According to PBE0, GeMg2O6Ti [C2/m, monoclinic] has a computed band gap of 4.67 eV. According to r2SCAN meta-GGA, CrIn2S2Se2 [Imma, orthorhombic] (without spin polarization) has a volume of 22.4 Å³ per atom.